Computed values

When Te-site I (6-fold site) in a sheet of Bi2SnTe4 (I doping level: 6.25%) is calculated with GGA-PBE (remark: doubtful), the total magnetization of the cell is 0.000 μ_B and the highest spin magnetic moment among all atomic sites is 0.000 μ_B.

We ran r²SCAN on Te-site As in Ga2S2Te in I4_1md, No. 109 (As doping level: 12.5%) and found that its total magnetization of the cell is 1 μ_B and its highest spin magnetic moment among all atomic sites is 0.358 μ_B.

When Si-site B in willemite-II N4Si3 (substitution level 1/12) is calculated with PW91, the total magnetization of the cell is 0.998 μ_B and the highest spin magnetic moment among all atomic sites is 0.054 μ_B.

We ran GGA-PBE on a neutral As monovacancy (site 2 of 4) in AlAs7In6 in I-4m2, No. 119 (calculated in a cell of 28 atoms) (remark: doubtful) and found that its total magnetization of the cell is 0.387 μ_B and its highest spin magnetic moment among all atomic sites is 0.075 μ_B.

When a neutral Zn monovacancy in ordered Mg0.75Zn0.25O in R-3m, No. 166 (calculated in a cell of 32 atoms) is calculated with PBE+D3(BJ), the total magnetization of the cell is 2 μ_B and the highest spin magnetic moment among all atomic sites is 0.259 μ_B.

When a neutral In monovacancy (site 5 of 7) in ordered In0.875Ga0.125N in P3m1, No. 156 (calculated in a cell of 48 atoms) is calculated with SCAN (remark: doubtful: the moment doesn't fit the electron count, so bands are partly filled on this k-mesh), the total magnetization of the cell is 3.108 μ_B and the highest spin magnetic moment among all atomic sites is 0.550 μ_B.

When a neutral Ge monovacancy (site 1 of 3) in Ge6SiSn5 in P31m, No. 157 (calculated in a cell of 36 atoms) is calculated with GGA-PBE (remark: doubtful), the total magnetization of the cell is 0.250 μ_B and the highest spin magnetic moment among all atomic sites is 0.073 μ_B.

When B-site Si in a sheet of BN (Si doping level: 11.1%) is calculated with DFT-LDA, the total magnetization of the cell is 1 μ_B and the highest spin magnetic moment among all atomic sites is 0.756 μ_B.

We ran GGA-PBEsol on a neutral Sn monovacancy in Ba2O6SnZr in Fm-3m, No. 225 (calculated in a cell of 40 atoms) (remark: doubtful: the moment doesn't fit the electron count, so bands are partly filled on this k-mesh) and found that its total magnetization of the cell is 3.333 μ_B and its highest spin magnetic moment among all atomic sites is 0.400 μ_B.

When Se-site Cl in ordered WS1.5Se0.5 in P-6m2, No. 187 (Cl doping level: 25%) is calculated with GGA-PBE (remark: doubtful), the total magnetization of the cell is 0.185 μ_B and the highest spin magnetic moment among all atomic sites is 0.157 μ_B.

We ran DFT-LDA on As-site Si in AlAs (substitution level 1/27) (remark: doubtful) and found that its total magnetization of the cell is 0.000 μ_B and its highest spin magnetic moment among all atomic sites is 0.000 μ_B.

When a neutral Hf monovacancy (site 2 of 2) in GeHf3O8 in P-4m2, No. 115 (calculated in a cell of 24 atoms) is calculated with GGA-PBEsol, the total magnetization of the cell is 2 μ_B and the highest spin magnetic moment among all atomic sites is 0.469 μ_B.